DFT results

| crystal | symmetry | method | remark | result |
|---|---|---|---|---|
| tetragonal Ca-Pd-In compound CaPdIn6 | #123 | DFT (r2SCAN) | - | mass per unit volume 6.831 g/cm3; ⟨dNN⟩ 2.873 angstrom; mean Pd–neighbor distance (8 nearest neighbors) 2.787 angstrom |
| monoclinic tin lead cadmium sulfide Sn2PbCd2S5 | #12 | DFT (r2SCAN) | - | mass per unit volume 5.876 g/cm3; ⟨dNN⟩ 2.718 angstrom; a 12.56 angstrom; b-axis length 5.784 angstrom; cell length c 8.985 angstrom; angle between the a and c axes of the conventional cell 134.1 deg |
| Ga4AlIn3As6Sb2 | Cm | DFT (r2SCAN) | - | mass per unit volume 5.286 g/cm3; ⟨dNN⟩ 2.533 angstrom; a 14.59 angstrom; b-axis length 8.415 angstrom; cell length c 8.394 angstrom; angle between the a and c axes of the conventional cell 125.0 deg |
| orthorhombic lanthanum cobalt antimonide La4CoSb2 | #65 | DFT (PBEsol) | - | mass per unit volume 7.188 g/cm3; ⟨dNN⟩ 2.851 angstrom; a 5.094 angstrom; b-axis length 16.33 angstrom; cell length c 4.766 angstrom; mean Sb–neighbor distance (16 nearest neighbors) 3.792 angstrom |
| monoclinic Ag2Cu4AsPS8 | #6 | hybrid DFT (HSE06) | - | mass per unit volume 4.474 g/cm3; ⟨dNN⟩ 2.221 angstrom; a 6.248 angstrom; b-axis length 7.744 angstrom; cell length c 6.384 angstrom; angle between the a and c axes of the conventional cell 90.02 deg |
| La4Y6PdPt3 | P1 | DFT (PBEsol) | - | mass per unit volume 7.808 g/cm3; ⟨dNN⟩ 2.896 angstrom; a 6.515 angstrom; b-axis length 7.429 angstrom; cell length c 8.633 angstrom; mean Pt–neighbor distance (7 nearest neighbors) 2.927 angstrom |
| hexagonal Sr3As2P | #189 | hybrid DFT (HSE06) | - | mass per unit volume 4.099 g/cm3; ⟨dNN⟩ 2.784 angstrom; a 8.217 angstrom; cell length c 6.148 angstrom; mean Sr–neighbor distance (6 nearest neighbors) 3.163 angstrom |
| Ca4GeTe5 | I4 | hybrid DFT (HSE06) | - | mass per unit volume 4.558 g/cm3; ⟨dNN⟩ 3.047 angstrom; a 9.997 angstrom; cell length c 6.350 angstrom; mean Te–neighbor distance (6 nearest neighbors) 3.168 angstrom |
| rhombohedral Sn3Ge4C | #160 | DFT (r2SCAN) | - | mass per unit volume 5.753 g/cm3; ⟨dNN⟩ 2.326 angstrom; a 8.156 angstrom; cell length c 9.901 angstrom; mean Ge–neighbor distance (4 nearest neighbors) 2.531 angstrom; mean C–neighbor distance (4 nearest neighbors) 2.260 angstrom |
| rhombohedral Cu6SeS3Cl4 | #146 | DFT (r2SCAN) | - | mass per unit volume 3.979 g/cm3; ⟨dNN⟩ 2.210 angstrom; a 11.84 angstrom; cell length c 7.206 angstrom; mean Se–neighbor distance (3 nearest neighbors) 2.290 angstrom; mean S–neighbor distance (3 nearest neighbors) 2.155 angstrom |
| Ba2SrCd6N6 | P-31m | DFT (r2SCAN) | - | mass per unit volume 7.055 g/cm3; ⟨dNN⟩ 2.433 angstrom; a 6.702 angstrom; cell length c 6.781 angstrom; mean Sr–neighbor distance (6 nearest neighbors) 2.811 angstrom; mean Ba–neighbor distance (6 nearest neighbors) 2.843 angstrom |
| Al2SbP | P-4m2 | DFT (r2SCAN) | - | mass per unit volume 3.478 g/cm3; ⟨dNN⟩ 2.478 angstrom; mean P–neighbor distance (4 nearest neighbors) 2.431 angstrom; mean Sb–neighbor distance (4 nearest neighbors) 2.618 angstrom |
| orthorhombic Y-Lu-Au compound Y2LuAu5 | #38 | DFT (PBEsol) | - | mass per unit volume 13.14 g/cm3; ⟨dNN⟩ 2.889 angstrom; a 3.691 angstrom; b-axis length 12.41 angstrom; cell length c 7.382 angstrom; mean Y–neighbor distance (8 nearest neighbors) 3.018 angstrom |
| AuCNS | C2/c | DFT (r2SCAN) | - | mass per unit volume 5.426 g/cm3; ⟨dNN⟩ 1.493 angstrom; a 8.725 angstrom; b-axis length 8.687 angstrom; cell length c 8.354 angstrom; angle between the a and c axes of the conventional cell 99.57 deg |
| triclinic SrAu2SiTe3Se | #1 | DFT (r2SCAN) | - | mass per unit volume 6.418 g/cm3; ⟨dNN⟩ 2.550 angstrom; a 6.796 angstrom; b-axis length 6.816 angstrom; cell length c 7.055 angstrom; mean Au–neighbor distance (5 nearest neighbors) 3.035 angstrom |
| monoclinic barium strontium lanthanum oxide BaSr3La2O6 | #5 | DFT (r2SCAN) | - | mass per unit volume 6.051 g/cm3; ⟨dNN⟩ 2.519 angstrom; a 6.383 angstrom; b-axis length 11.07 angstrom; cell length c 6.373 angstrom; angle between the a and c axes of the conventional cell 109.4 deg |
| Zr10ZnCdPb6 | P-31m | DFT (r2SCAN) | - | mass per unit volume 9.603 g/cm3; ⟨dNN⟩ 2.911 angstrom; a 8.819 angstrom; cell length c 5.990 angstrom; mean Cd–neighbor distance (8 nearest neighbors) 2.899 angstrom; mean Zn–neighbor distance (8 nearest neighbors) 2.838 angstrom |
| cubic Np4AsP3 | #229 | DFT (PBEsol) | - | mass per unit volume 12.28 g/cm3; ⟨dNN⟩ 2.905 angstrom; a 6.708 angstrom; mean As–neighbor distance (8 nearest neighbors) 2.905 angstrom; mean P–neighbor distance (8 nearest neighbors) 2.905 angstrom |
| MgGa2Se4 | P-42m | hybrid DFT (HSE06) | - | mass per unit volume 4.469 g/cm3; ⟨dNN⟩ 2.451 angstrom; a 5.487 angstrom; cell length c 5.920 angstrom; mean Ga–neighbor distance (4 nearest neighbors) 2.432 angstrom |
| monoclinic MoWSi3C5 | #8 | DFT (r2SCAN) | - | mass per unit volume 6.116 g/cm3; ⟨dNN⟩ 1.923 angstrom; a 16.08 angstrom; b-axis length 3.172 angstrom; cell length c 4.717 angstrom; angle between the a and c axes of the conventional cell 106.8 deg |
| monoclinic W2Mo2S2Te5Se | #8 | HSE06+D3 | - | mass per unit volume 8.048 g/cm3; ⟨dNN⟩ 2.530 angstrom; a 11.63 angstrom; b-axis length 6.733 angstrom; cell length c 8.162 angstrom; angle between the a and c axes of the conventional cell 120.0 deg |
| monoclinic Ga4TeSe2S | #6 | r²SCAN+D3(BJ) | doubtful | mass per unit volume 4.861 g/cm3 |
| monoclinic Zr6Cu2PN | #12 | DFT (r2SCAN) | - | mass per unit volume 6.608 g/cm3; ⟨dNN⟩ 2.435 angstrom; a 11.31 angstrom; b-axis length 3.461 angstrom; cell length c 9.236 angstrom; angle between the a and c axes of the conventional cell 90.40 deg |
| rhombohedral copper platinum cobalt oxide Cu3PtCo4O8 | #166 | DFT (r2SCAN) | - | mass per unit volume 7.837 g/cm3; ⟨dNN⟩ 1.886 angstrom; a 5.641 angstrom; cell length c 17.29 angstrom; mean Pt–neighbor distance (2 nearest neighbors) 1.960 angstrom; mean Cu–neighbor distance (2 nearest neighbors) 1.883 angstrom |
| Ta6FeIr | Pm-3 | DFT (r2SCAN) | - | mass per unit volume 16.72 g/cm3; ⟨dNN⟩ 2.612 angstrom; a 5.097 angstrom; mean Ta–neighbor distance (14 nearest neighbors) 2.962 angstrom |
| orthorhombic Ta-Ru-Co-Ni compound Ta2RuCo2Ni3 | #38 | DFT (r2SCAN) | - | mass per unit volume 12.62 g/cm3; ⟨dNN⟩ 2.564 angstrom; a 3.631 angstrom; b-axis length 7.316 angstrom; cell length c 7.502 angstrom; mean Co–neighbor distance (12 nearest neighbors) 2.596 angstrom |
| triclinic GaB4AsP3Sb | #1 | hybrid DFT (HSE06) | - | mass per unit volume 4.585 g/cm3; ⟨dNN⟩ 2.050 angstrom; a 4.912 angstrom; b-axis length 5.961 angstrom; cell length c 5.973 angstrom; mean P–neighbor distance (3 nearest neighbors) 1.983 angstrom |
| C16N8H48BrCl3 | P1 | DFT (r2SCAN) | - | mass per unit volume 1.347 g/cm3; ⟨dNN⟩ 1.134 angstrom; a 5.882 angstrom; b-axis length 9.258 angstrom; cell length c 12.39 angstrom; mean Br–neighbor distance (3 nearest neighbors) 2.375 angstrom |
| monoclinic Hf5Te4Se4 | #12 | DFT (r2SCAN) | - | mass per unit volume 8.530 g/cm3; ⟨dNN⟩ 2.747 angstrom; a 12.90 angstrom; b-axis length 7.695 angstrom; cell length c 9.182 angstrom; angle between the a and c axes of the conventional cell 132.8 deg |
| triclinic strontium molybdenum tungsten sulfide SrMoW5S8 | #1 | DFT (r2SCAN) | - | mass per unit volume 7.764 g/cm3 |
| monoclinic iron copper titanium silicide FeCuTi4Si4 | #8 | DFT (r2SCAN) | - | mass per unit volume 5.006 g/cm3; ⟨dNN⟩ 2.383 angstrom; a 9.487 angstrom; b-axis length 3.739 angstrom; cell length c 8.961 angstrom; angle between the a and c axes of the conventional cell 118.0 deg |
| orthorhombic mercury magnesium zinc telluride HgMg2ZnTe4 | #25 | DFT (PBEsol) | - | mass per unit volume 5.329 g/cm3; ⟨dNN⟩ 2.711 angstrom; a 4.490 angstrom; b-axis length 8.994 angstrom; cell length c 6.366 angstrom; mean Zn–neighbor distance (4 nearest neighbors) 2.650 angstrom |